We ran RPBE on rescaled r2SCAN geometries on an extra H atom in amorphous Ru70Ta30 (mean over cells, most stable site half filled in equilibrium with ideal H2 gas) (remark: the same calculation in r2SCAN missed its lab check on diffusion barriers; a learned potential made the glass) and found that its decadic logarithm of the 25 °C gas pressure in bars is 4.3, its decadic logarithm of the 100 °C gas pressure in bars is 4.7 and its decadic logarithm of the 400 °C gas pressure in bars is 5.5.

When an O atom (bonded to 1 In and 3 Ga; 2.81 Å from the defect) at interstitial H (charge +1; as a hydroxyl; nearest metals Ga at 2.4 Å, In at 2.6 Å, In at 2.7 Å, In at 2.9 Å and Ga at 3.1 Å) in amorphous In-Ga-O with In:Ga = 1:2 is calculated with r²SCAN (remark: not checked against measurements; a learned potential made the glass; without the cell's charged background, about 0.2 eV higher per unit of positive charge; with the core hole its sign may differ), the initial-state contribution to the O 1s binding energy shift from the average over O atoms in the defect-free film is 0.27 eV and the initial-state oxygen 1s core-electron binding energy minus that of the same atom without the defect is 0.16 eV.

When the cleavage of the Ge–Si bond by aqueous OH⁻ in the Ge(SiH<sub>3</sub>)(OH)F-SiH<sub>3</sub> cluster model of SiGe (with 3 extra explicit water molecules and 1 M etchant, via an associative route) is calculated with ωB97M-V/SMD//B3LYP-D4 (remark: this method missed its lab check; ωB97M-V's barriers for Ge and SiGe are far above those from measured etch rates), the gas-phase electronic energy term in the Gibbs free energy barrier ΔG‡ at 25 °C is 89.3 kJ/mol, the continuum solvation contribution to the Gibbs energy of activation at 25 °C is 19.7 kJ/mol, the contribution of the zero-point energy change to the free energy of activation at 25 °C is -18.4 kJ/mol, the ΔH<sub>therm</sub> contribution to ΔG‡(25 °C) is -0.1 kJ/mol and the entropic contribution (−TΔS‡) to the Gibbs free energy of activation at 25 °C is -1.8 kJ/mol.

We ran HISS on a K substitutional on Ga in monoclinic gallium oxide (6-coordinate Ga site, mean Ga–O bond length 2.00 Å, spin-only moments 1 μB (charge +1) and 0 μB (charge 0)) (remark: the same atoms are lower as another defect; the host also self-traps holes; such values missed their lab check) and found that its photon energy of vertical emission on hole capture at charge 0, if radiative is 0.37 eV and its vertical excitation energy from the VBM to the defect level, initial charge state +1 is 3.11 eV.

When an O atom (bonded to 2 Si at 1.64 Å with an angle of 145°; 5.0 Å from the defect's centre; 0.7 Å into the Si from the interface) at P on Si's site with added H (charge 0; 3.2 Å into the Si from the interface) in a stack of Si(001)–SiO<sub>2</sub> interface is calculated with r2SCAN ΔSCF on HSE06 geometries (remark: atoms' shifts narrowly missed their lab check; one small model of the interface), the O 1s chemical shift relative to the same atom in the absence of the defect is 0.02 eV.

When a vacant N site paired with an Y substitutional on Al in w-aluminum nitride (most stable geometry for each charge state) is calculated with DD-r2SCAN (remark: not checked against measurements), the lowest of the three principal elastic dipole components, charge +1, Fermi level pinned to the VBM (positive = lattice dilation) is 9.0 eV, the intermediate principal component of the defect elastic dipole in charge state +1, Fermi energy at the valence-band maximum, positive for a defect that expands the host is 12.3 eV and the P<sub>1</sub> in the +1 charge state for E<sub>F</sub> = E<sub>v</sub> (elastic dipole principal values ordered P<sub>1</sub> ≥ P<sub>2</sub> ≥ P<sub>3</sub>, positive for dilatation of the crystal) is 16.4 eV.

We ran r2SCAN with semicore states on an O atom (bonded to 2 Ga and 1 Zn at 1.81 to 2.01 Å) in amorphous InGaZnO<sub>4</sub> cooled from the melt at 3 K/ps (defect-free, melt-quenched sample 6) (remark: such values missed their lab check; a learned potential made the glass) and found that its C_Q(¹⁷O) is 5.20 MHz.

When the band of the twist of CH2 bonded to C and N (mixed with the wag of CH2 bonded to two C; the higher in wavenumber of 2 such; one mode per cell) at the reacting site after the step O-H* + SiMe3(NC4H8) → O-SiMe2(NC4H8)* + CH4 on (101)-oriented alpha-cristobalite SiO<sub>2</sub> with 4.9 Q3 Si-OH surface sites per nm² (cell covering 1.6 square nanometres) is calculated with rev-vdW-DF2 (remark: such values missed their lab check in r2SCAN+rVV10; the product may have lower forms), the band position (harmonic approximation) is 1284 1/cm.